Computed values

At the MACE-MPA-0 (machine-learned potential) level, a neutral vacancy on the platinum sublattice (V_{Pt}) (site 1 of 2) in FeNi12Pt3 in No. 139 (32-atom cell, from the pure elements) shows an E_form of 2.08 eV. At the DFT-PBEsol level, the (110) face of AuBiSn in No. 216 (7.2 Å film) shows a surface energy σ of 0.49 J m-2. According to rVV10, Ni2Te3V in No. 11 has an atomic volume of 22.4 A^3/atom. According to evGW@r2SCAN, Cd4TeS2Se in Cm has a theoretical band gap of 1.56 eV. According to HISS, the (11-20) surface of Li2YO6I in R-3 (7.7 Å film) (remark: doubtful: it includes the strain energy of another functional's geometry) has a surface energy σ of 1.69 J m-2. According to r2SCAN+SOC, the (10-10) face of IrPt2 in No. 164 (12.0 Å film) has a surface energy σ of 2.06 J m-2. According to TPSS, Ta4AlC3 in P63/mmc has a density of states within about 0.4 eV of the Fermi energy of 0.303 states/eV per atom. According to N12-SX, Cd4HgTe6Zn in No. 1 has a theoretical band gap of 1.25 eV. At the rVV10 level, NiSe2 in No. 164 shows a density of states within about 0.2 eV of the Fermi energy of 0.502 states/eV per atom and an average Fermi velocity of 4.696 10⁵ m/s. According to PET-OMat-S (machine-learned potential), a neutral aluminum antisite on the gallium site (Al_{Ga}) in AlBaGa2Zn in No. 119 (25-atom cell, from the pure elements) has an E_form of 0.34 eV. According to r2SCAN+SOC, a palladium dopant on a gold site (Pd_{Au}) (next to 2 Au and 8 Cu) in AlAu5Cu4 in No. 123 (1 in 20) has a density of states within about 0.4 eV of the Fermi energy of 0.286 states/eV per atom. According to DFT (r2SCAN), the (11-20) face of GaNiV in No. 187 (6.1 Å film) has a surface energy σ of 2.22 J m-2. According to DFT-PBEsol, the (100) face of O4VZn2 in No. 12 (10.2 Å film) has an ionization potential (IP) of 4.50 eV. According to r2SCAN+D3(BJ), a neutral As vacancy (site 3 of 5) in GaAl6P2As5 in R3m (42-atom cell, from the pure elements) (remark: doubtful: it includes the strain energy of another functional's geometry) has an E_form of 4.59 eV. According to HISS, tetragonal scheelite BiO4V has a theoretical band gap of 3.78 eV. According to DFT (r2SCAN), Ag2BaGa4Pd in No. 166 has a density of states within about 0.4 eV of the Fermi energy of 0.383 states/eV per atom.